Simulation summary

IrAuS2 (R-3m, #166)
functional: DFT (LDA)
electron effective mass: 0.37 mₑ

cadmium carbodiimide (I-42d, #122)
functional: DFT-PBEsol
electron effective mass: 0.83 mₑ

BiLi2KS4 (I-42m, #121)
functional: DFT-PBEsol
electron effective mass: 0.55 mₑ

Sr4O2IBr3 (Cm, #8)
functional: DFT-PBEsol
electron effective mass: 0.32 mₑ

CuAgNa2Se2 (P-6m2, #187)
functional: DFT-HSE06
electron effective mass: 0.10 mₑ

SnSi3O8 (P3, #143)
functional: DFT-r2SCAN
electron effective mass: 0.75 mₑ

BaSe2Te (Cc, #9)
functional: DFT-r2SCAN
remark: doubtful: it relaxed to a cell whose proportions differ from the given one's by over 8%
electron effective mass: 0.57 mₑ

CsNCO (R3m, #160)
functional: TASK
electron effective mass: 0.63 mₑ

sodium tetrathiotantalate (I-42m, #121)
functional: DFT-PBEsol
electron effective mass: 1.03 mₑ

indium orthoarsenate (Cmcm, #63)
functional: DFT (LDA)
electron effective mass: 0.29 mₑ

PtHfS2Se2 (C2/m, #12)
functional: r2SCAN+rVV10
electron effective mass: 0.41 mₑ

BSi2P (I-42d, #122)
functional: DFT-HSE06
electron effective mass: 0.29 mₑ

Zn3Hg2SSe4 (R3m, #160)
functional: r2SCAN+SOC
remark: doubtful: the gap is so narrow that the bands may be inverted
electron effective mass: 0.05 mₑ

MgCd6S7 (R3m, #160)
functional: DFT-PBEsol
electron effective mass: 0.14 mₑ

Al2InP2Sb (I-4m2, #119)
functional: DFT-r2SCAN
electron effective mass: 0.38 mₑ

CdAu2F8 (C2/m)
functional: r2SCAN+rVV10+SOC
remark: doubtful
electron effective mass: 1.49 mₑ

Cs2AgBiBr6 (Fm-3m), at 4 GPa
functional: DFT-r2SCAN
electron effective mass: 0.29 mₑ

SrAlInSnO6 (R3)
functional: TASK
electron effective mass: 0.33 mₑ

Rb2Cs2TeHI (Imm2, #44)
functional: DFT-PBEsol
electron effective mass: 0.45 mₑ

PdKCsI2Cl2 (P2/m, #10)
functional: WC
remark: doubtful
electron effective mass: 0.67 mₑ

Ca6STeSe4 (C2/m, #12)
functional: DFT-r2SCAN
remark: doubtful
electron effective mass: 0.40 mₑ

Al4P2AsSb (P-4m2, #115)
functional: DFT-PBEsol
electron effective mass: 0.27 mₑ

CaBa3Se4 (Cmmm, #65)
functional: DFT (LDA)
remark: doubtful
electron effective mass: 0.39 mₑ

Mg2CaS3 (Immm, #71)
functional: vdW-DF
remark: doubtful
electron effective mass: 0.26 mₑ

AgIn2Ga3S4Se4 (P2)
functional: r2SCAN+D3(BJ)-ATM
electron effective mass: 0.19 mₑ

CdV2Cl6 (C2/m, #12)
functional: HSE06+D3(BJ)
remark: not the ground state
electron effective mass: 0.53 mₑ

Hf3SrBaS8 (Cm, #8)
functional: DFT-r2SCAN
remark: doubtful
electron effective mass: 0.71 mₑ

SrY2O4 (Fd-3m)
functional: mTASK
electron effective mass: 0.77 mₑ

Ag2CdGeCl6 (R3)
functional: DFT-r2SCAN
electron effective mass: 0.85 mₑ

MgZrIrAl (F-43m)
functional: DFT-r2SCAN
electron effective mass: 1.25 mₑ

TaBiBa4O8 (Cmmm, #65)
functional: DFT-PBEsol
electron effective mass: 0.56 mₑ

ZrHfY2N2O4 (C2, #5)
functional: MS1
electron effective mass: 0.63 mₑ